Task: estimate the WC result for Sr2HfSnO6 [I4/m, tetragonal].
Answer: formation energy per atom -3.06 eV/atom

Task: estimate the PBE+U result for BaCrSi3O9 [P-6c2, hexagonal].
Answer: a-axis length 6.679 Å and cell length c 9.791 Å

Q: What does r2SCAN+rVV10 give for Cr4C3N [Pm-3m] (remark: not the ground state)?
A: The near-Fermi-level density of states (DOS, window half-width ≈ 0.2 eV) is 0.342 states/eV per atom, the spin polarization ratio near the Fermi energy is 45.66 % and the largest atomic spin magnetic moment is 2.303 μB.

Q: What does GGA-PBE give for MgCu4O5 [R3m, rhombohedral]?
A: The density ρ is 5.063 g/cm^3, the mean nearest-neighbor separation is 1.957 Å, the a-axis length is 3.224 Å, the cell length c is 39.18 Å and the mean distance between the copper site and the 4 closest atoms is 1.970 Å.

Task: estimate the GGA-PBE result for PbTiN2 [R-3m, rhombohedral].
Answer: near-Fermi-level density of states (DOS, window half-width ≈ 0.2 eV) 0.152 states/eV per atom and average v_F 3.064 10⁵ m/s

Q: What does rev-vdW-DF2 give for ScGe2GaTe5 [P3m1, trigonal]?
A: The density ρ is 5.948 g/cm^3, the mean nearest-neighbor separation is 2.849 Å, the a-axis length is 4.120 Å, the cell length c is 17.05 Å and the mean distance between the gallium site and the 6 closest atoms is 2.959 Å.

In experiments on KNbO3 (Pm-3m), the density is 4.634 g/cm³ (cubic perovskite, calculated from crystal structure) and a = 4.02 Å (E2_1 (perovskite type)).
Q: What does GGA-PBEsol give for cubic perovskite KNbO3?
A: The density ρ is 4.743 g/cm^3, the mean nearest-neighbor separation is 2.155 Å and the a-axis length is 3.980 Å.

Q: What does PET-OMAD-S (machine-learned potential) give for HfTiC2 [Pmmn]?
A: The lowest ω_opt(Γ) (< 0 if imaginary) is 141.9 1/cm.

In the lab, Al0.5In0.5N (alloy, wurtzite, P63mc) shows an optical gap of 2.56 eV (film, sputtered on sapphire, degenerate n-type 10^20-10^21 cm-3, Burstein-Moss shifted).
Q: What does PBE0@PBE give for InAlN2 [P3m1] (+1.5% uniaxial strain along [0001])?
A: The calculated energy band gap is 2.26 eV.

Q: What does PBE+D3(BJ) give for Al4Se3S [P3m1]?
A: The atomic volume is 23.8 Å^3/atom.

Task: estimate the rev-vdW-DF2 result for ordered Sn0.5Ge0.5O [P4/nmm, tetragonal].
Answer: formation energy per atom -1.33 eV/atom

Q: What does GGA-PBE give for SiZrCN [P4/mmm, tetragonal]?
A: The elastic constant C13 is 83.75 GPa, the elastic constant C33 is 313.0 GPa, the elastic constant C44 is 101.9 GPa, the Poisson's ratio (Hill) is 0.208, the longitudinal sound velocity v_l (polycrystalline) is 8.706 km/s and the aggregate shear-wave velocity V_S is 5.284 km/s.

Q: What does GGA-PBEsol give for Mg3S2Se [P3m1, trigonal]?
A: The density ρ is 2.525 g/cm^3, the mean nearest-neighbor separation is 2.464 Å, the a-axis length is 4.059 Å, the cell length c is 9.959 Å and the mean distance between the magnesium site and the 4 closest atoms is 2.488 Å.

In the lab, unstrained RbF (NaCl structure, Fm-3m) shows a band gap of 10.3 eV.
Task: estimate the PBE+D4 result for rock-salt RbF [Fm-3m] (-3% biaxial strain in the (110) plane, other dimensions held).
Answer: calculated energy band gap 5.70 eV

Task: estimate the GGA-PBE result for Bi2FeAlO6 [R3] (+0.8% biaxial strain in the (11-20) plane).
Answer: largest atomic spin magnetic moment 3.929 μB, total energy per atom referenced to zero strain 0.635 meV per atom and average in-plane normal stress (+ tensile, − compressive) 1.310 GPa

Q: What does r²SCAN give for ZrGeO4 [Cmmm, orthorhombic]?
A: The electron effective mass m* is 0.40 m0.